DFT results

## In-Ga-Zn oxide (amorphous, 4:1:1 metal atomic ratio), In atom (bonded to 6 O; 3.94 Å from the defect) at interstitial H (charge -1; as H on metal; nearest metals Zn at 1.6 Å, In at 1.8 Å, In at 3.0 Å, Ga at 3.2 Å and In at 3.2 Å)
HSE06 on r2SCAN geometries results
remark: such values missed their lab check, which had only other elements; a learned potential made the glass; usually not the lowest form at this charge
quadrupole coupling C_Q of ¹¹⁵In: 358 MHz

## amorphous In-Ga-Zn oxide (In:Ga:Zn = 3:1:1), O atom (bonded to 3 In and 1 Zn; 3.79 Å from the defect) at interstitial H (charge +1; as a hydroxyl; nearest metals In at 2.4 Å, In at 2.5 Å, In at 2.6 Å, Ga at 3.1 Å and In at 3.1 Å)
r2SCAN meta-GGA results
remark: such values missed their lab check; a learned potential made the glass
quadrupole coupling C_Q of ¹⁷O: 1.96 MHz
field-gradient asymmetry η: 0.11

## MgO (space group Fm-3m), Sn on Mg's site, charge +2, no free-carrier scattering, 1e20 defects/cm³
r2SCAN + T-matrix and Boltzmann transport results
remark: this method missed its lab check on dopants that give free carriers; the defect's scattering is probably a little low
lattice thermal conductivity at 200 K: 54.6 W/(m K)
lattice thermal conductivity at 400 K: 29.9 W/(m K)
lattice thermal conductivity at 600 K: 20.1 W/(m K)

## amorphous InGaZnO4 of low density (4.75 g/cm³), O atom (bonded to 2 In and 1 Ga; 3.08 Å from the defect) at an O vacancy holding one H (charge -1; as H on metal; the missing O was bonded to 2 In and 1 Ga; nearest metals Ga at 1.8 Å, In at 2.2 Å, Zn at 2.7 Å, Ga at 3.0 Å and In at 3.2 Å)
HSE06 on r2SCAN geometries results
remark: such values missed their lab check; a learned potential made the glass; it may ionize in a larger cell; metals trap two of the electrons, and in HSE06 such forms are almost never as stable as charge +1
quadrupole coupling C_Q of ¹⁷O: 5.50 MHz

## CoSi2 (space group Fm-3m), freestanding [100]-oriented nanowire, 1.04 nm in diameter,, 36 atoms per unit cell, composition Co12Si24
PBEsol on rescaled r2SCAN geometries results
largest atomic magnetic moment: 0.82 μB
lowest atomic magnetic moment (negative if opposed to the largest): -0.01 μB
net sum of the atomic magnetic moments (per 36-atom cell): 2.52 μB

## F-terminated Si0.5Ge0.5(100)-(2×1) surface with one F per dimer atom, etch step (*Ge)(*GeF)(*Si)SiF + HF(g) → (*Ge)(*Si)SiF2 + *GeHF (HF breaking the Si-Ge dimer bond), one Si at the site coordinated before the step to F at 1.59 Å, Si at 2.36 Å and Ge at 2.39 and 2.47 Å, 1.22 nm² simulation cell
rev-vdW-DF2//r2SCAN+rVV10 results
remark: not checked against measurements; one random arrangement of the alloy
adsorption energy before reaction (negative if bound): -0.39 eV
reaction energy (from the separated reactants to the product): -1.53 eV

## the gas-phase dissociation CH2FCF3 → CF3 + CH2F, parent molecule: 1,1,1,2-tetrafluoroethane
PBE0-D3(BJ)//ωB97X-D3(BJ) results
remark: not checked against measurements
bond dissociation energy at 0 K: 3.96 eV

## amorphous indium zinc oxide with an atomic In:Zn ratio of 1:5, In atom (neighbours O at 2.09, 2.10, 2.14, 2.20 and 2.57 Å; nearest metal Zn at 2.95 Å; 2.24 Å from the defect) at an O vacancy (charge +1; the missing O was bonded to 3 In; nearest metals In at 2.0 Å, In at 2.0 Å, In at 2.2 Å, Zn at 3.2 Å and Zn at 3.2 Å)
LAK on r2SCAN geometries results
remark: a learned potential made the glass; it may ionize in a larger cell; this form is never the stable one in HSE06
net s spin on the atom (in its PAW sphere): 0.013 electrons
net p spin on the atom (in its PAW sphere): 0.022 electrons
net d spin on the atom (in its PAW sphere): 0.009 electrons